Formula, Symmetry, Method, Result
Ca2ZnN2, "C2/m, no. 12", DFT-r2SCAN, elastic constant (C44) 22.1 GPa; elastic constant (C55) 22.9 GPa; elastic constant (C66) 39.5 GPa; elastic constant (C15) 9.0 GPa; elastic constant (C25) -5.4 GPa; elastic constant (C35) 17.3 GPa
CuCoP2O7, "P1, no. 1", r2SCAN+U, elastic constant (C11) 160 GPa; elastic constant (C12) 115 GPa; elastic constant (C13) 80.8 GPa; elastic constant (C22) 193 GPa; elastic constant (C23) 130 GPa; elastic constant (C33) 156 GPa
Co2F5, "Cc, no. 9", r2SCAN+U, elastic constant (C46) 1.5 GPa
Ti3RhIr2, "Cmmm, no. 65", DFT-r2SCAN, elastic constant (C44) 69.8 GPa; elastic constant (C55) 69.4 GPa; elastic constant (C66) 120 GPa
Sr2Ir3PtGe4, "P-4m2, no. 115", DFT-r2SCAN, elastic constant (C11) 158 GPa; elastic constant (C12) 117 GPa; elastic constant (C13) 117 GPa; elastic constant (C33) 171 GPa; elastic constant (C44) 56.4 GPa; elastic constant (C66) 33.2 GPa
AgAu2F8, "P21/c, no. 14", DFT-r2SCAN, elastic constant (C46) 2.0 GPa
Zn3Mo2O9, "P21/m, no. 11", DFT-r2SCAN, elastic constant (C11) 91.0 GPa; elastic constant (C12) 38.0 GPa; elastic constant (C13) 23.3 GPa; elastic constant (C22) 128 GPa; elastic constant (C23) 35.6 GPa; elastic constant (C33) 69.7 GPa
C8H8O4F2, "P-1, no. 2", r2SCAN+rVV10, elastic constant (C45) -2.7 GPa; elastic constant (C46) 9.0 GPa; elastic constant (C56) -7.2 GPa
LaMn2Si2B, "P4/mmm, no. 123", DFT-r2SCAN, elastic constant (C11) 246 GPa; elastic constant (C12) 46.1 GPa; elastic constant (C13) 45.1 GPa; elastic constant (C33) 230 GPa; elastic constant (C44) 81.1 GPa; elastic constant (C66) 82.8 GPa
NbFeNiRh, Pmmm, DFT-r2SCAN, elastic constant (C44) 139 GPa; elastic constant (C55) 125 GPa; elastic constant (C66) 162 GPa
Ca2LaAgTe4, P2/m, r2SCAN+rVV10, elastic constant (C11) 69.4 GPa; elastic constant (C12) 27.8 GPa; elastic constant (C13) 36.8 GPa; elastic constant (C22) 77.2 GPa; elastic constant (C23) 32.5 GPa; elastic constant (C33) 69.8 GPa
Cu2TiF8, "C2/m, no. 12", DFT-r2SCAN, elastic constant (C44) 15.7 GPa; elastic constant (C55) 16.2 GPa; elastic constant (C66) 24.1 GPa; elastic constant (C15) -22.4 GPa; elastic constant (C25) -3.0 GPa; elastic constant (C35) -4.8 GPa
Ca2Rh4GaGe3, P-4m2, DFT-r2SCAN, elastic constant (C11) 172 GPa; elastic constant (C12) 91.4 GPa; elastic constant (C13) 112 GPa; elastic constant (C33) 168 GPa; elastic constant (C44) 38.9 GPa; elastic constant (C66) 52.1 GPa
PrTa3O9, "P21/m, no. 11", DFT-r2SCAN, elastic constant (C44) 66.3 GPa; elastic constant (C55) 114 GPa; elastic constant (C66) 89.2 GPa; elastic constant (C15) -0.6 GPa; elastic constant (C25) 13.1 GPa; elastic constant (C35) 0.0 GPa
Gd2W2O9, P-1, DFT-r2SCAN, elastic constant (C11) 227 GPa; elastic constant (C12) 91.9 GPa; elastic constant (C13) 83.5 GPa; elastic constant (C22) 206 GPa; elastic constant (C23) 72.8 GPa; elastic constant (C33) 182 GPa
C14H18N4O4S2, "P-1, no. 2", r2SCAN+rVV10, elastic constant (C11) 21.9 GPa; elastic constant (C12) 10.2 GPa; elastic constant (C13) 10.6 GPa; elastic constant (C22) 25.6 GPa; elastic constant (C23) 9.4 GPa; elastic constant (C33) 19.2 GPa